Computed values

[r2SCAN + Landauer transport] Ti at the Σ7(321)[-111] symmetric tilt GB in bcc Mo, substituting for Mo, 5.38 solute atoms per nm² (remark: this method missed its lab check on pure metals' clean boundaries; the solute hardly binds there; the solute's site lies off the boundary plane; the solute changed the boundary's structure; may not be converged): solute-induced increase in specific grain boundary resistance = 0.149 fΩ m², RA = 0.915 fΩ m², mean electron reflection probability = 52.2 %, G/A (Landauer) = 0.5700 ×10¹⁵ S/m²